Calculated properties

| compound | symmetry | case | method | remark | result |
|---|---|---|---|---|---|
| tetragonal SrYCr₂O₈ | I-4m2 | substitutional Co impurity at the Cr site (Co(Cr)) (site 2 of 2), on 1 of 6 sublattice sites | MGGAC | doubtful: the run may have ended in a false, metastable or unconverged electronic or spin state | DOS within ~0.4 eV of EF 0.262 states/eV per atom; degree of spin polarisation around EF 73.76 %; total magnetic moment per cell 1.979 Bohr magnetons; maximum site-projected spin moment 0.989 Bohr magnetons |
| tetragonal BaPt₄B₄ | I4/m | - | LDA | - | DOS within ~0.4 eV of EF 0.235 states/eV per atom |
| monoclinic VMo₃B₄ | Pm | - | GGA-PBEsol | - | DOS within ~0.4 eV of EF 0.507 states/eV per atom; modulus of rigidity (Hill average) 182.6 GPa; Young's modulus E in the Hill approximation 459.8 GPa; highest phonon frequency at q = 0 for the cell used in the calculation 733.3 cm⁻¹; formation energy referenced to the Pnma phases of VB and MoB -11.59 meV atom⁻¹; isotropic Poisson ratio (VRH) 0.259 |
| Nb2MoWS6Se2 | P1 | - | vdW-DF | - | DOS within ~0.4 eV of EF 0.484 states/eV per atom |
| tetragonal Hf₂GeAs₃ | P-4m2 | - | LAK | - | DOS within ~0.4 eV of EF 0.288 states/eV per atom |
| tetragonal Hf₃Ge₂ | P4/mbm | substitutional Na impurity at the Ge site (Na(Ge)), on 1 of 12 sublattice sites | r²SCAN | - | DOS within ~0.4 eV of EF 0.651 states/eV per atom |
| L12 MnPt₃ | - | substitutional Si impurity at the Pt site (Si(Pt)), on 1 of 24 sublattice sites | HSEsol | doubtful | DOS within ~0.4 eV of EF 0.427 states/eV per atom |
| Ca2ScPt4Si3 | C222 | neutral Si vacancy (5-fold site), 30-atom cell | HSE | - | DOS within ~0.4 eV of EF 0.412 states/eV per atom |
| MoSi2-type Au2Al | I4/mmm | Mo substituting for Al, 1 in 9 | MGGAC | - | DOS within ~0.4 eV of EF 0.251 states/eV per atom; degree of spin polarisation around EF 5.55 %; maximum site-projected spin moment 1.315 Bohr magnetons |
| Hf3Zr3Ir4Cu2 | C2/m | - | GGA-PBEsol | doubtful: it relaxed to a cell whose proportions differ from the given one's by over 8% | DOS within ~0.4 eV of EF 0.653 states/eV per atom; formation energy referenced to the Cmmm phases of Zr₃Ir₂Cu and Hf₃Ir₂Cu 1.159 meV atom⁻¹ |
| rhombohedral Nb₄GaC₂ | R-3m | neutral missing Nb atom (v(Nb)) (site 2 of 2), cell size N_atoms = 28 | r²SCAN | - | DOS within ~0.4 eV of EF 0.408 states/eV per atom |
| A15 Nb₃In | - | - | LDA | - | DOS within ~0.4 eV of EF 1.349 states/eV per atom |
| Sr2FeCoN4 | Cmc21 | - | GGA-PBEsol | - | DOS within ~0.4 eV of EF 0.592 states/eV per atom; formation energy referenced to the Cmce phases of SrFeN₂ and SrCoN₂ -14.41 meV atom⁻¹ |
| monoclinic PtPdV₆Si₃Ge | Pm | - | HSE | - | DOS within ~0.4 eV of EF 0.426 states/eV per atom |
| tetragonal NbMoSn₄ | I4/mcm | - | HSE | - | DOS within ~0.4 eV of EF 0.447 states/eV per atom; modulus of rigidity (Hill average) 73.41 GPa; Young's modulus E in the Hill approximation 183.2 GPa; second-order elastic constant C11 211.7 GPa; second-order elastic constant C12 62.83 GPa; second-order elastic constant C13 72.26 GPa |
| V6MnIn | Pm-3 | neutral Mn vacancy, 32-atom cell | HSE | - | DOS within ~0.4 eV of EF 0.718 states/eV per atom |
| monoclinic HfVS₂Se₂ | Cm | neutral missing Se atom (Va(Se)) (next to 1 Hf and 2 V), cell size N_atoms = 36 | rVV10 | - | DOS within ~0.4 eV of EF 0.422 states/eV per atom; degree of spin polarisation around EF 76.16 %; total magnetic moment per cell 8 Bohr magnetons; maximum site-projected spin moment 1.536 Bohr magnetons |
| orthorhombic Lu₅Ga₃O | Fmmm | neutral missing Ga atom (v(Ga)) (9-fold site), cell size N_atoms = 36 | HISS | - | DOS within ~0.4 eV of EF 0.351 states/eV per atom |
| orthorhombic SrLa₃Ti₄O₁₂ | Pmm2 | substitutional N impurity at the O site (N(O)) (site 2 of 6), on 1 of 24 sublattice sites | r²SCAN | - | DOS within ~0.4 eV of EF 0.347 states/eV per atom |
| rhombohedral SnGeIn₄Se₈ | R3m | neutral missing In atom (v(In)) (6-fold site), cell size N_atoms = 28 | HISS | - | DOS within ~0.4 eV of EF 0.155 states/eV per atom |
| Hf6RuAl2 | P-62m | neutral Al vacancy, 27-atom cell | vdW-DF3-opt2 | - | DOS within ~0.4 eV of EF 1.034 states/eV per atom |
| tetragonal La₂Au₃Zn₄Ga | P-4m2 | neutral Au-on-La antisite (Au(La)), cell size N_atoms = 30 | r²SCAN | - | DOS within ~0.4 eV of EF 0.498 states/eV per atom |
| rhombohedral B₂NP | R3m | - | GGA-PBEsol | - | DOS within ~0.4 eV of EF 0.030 states/eV per atom |
| bilayer nickelate La₃Ni₂O₆ | - | substitutional N impurity at the O site (N(O)) (4-fold site), on 1 of 18 sublattice sites | r²SCAN | - | DOS within ~0.4 eV of EF 0.152 states/eV per atom; degree of spin polarisation around EF -42.01 %; total magnetic moment per cell 5.992 Bohr magnetons; maximum site-projected spin moment 1.332 Bohr magnetons |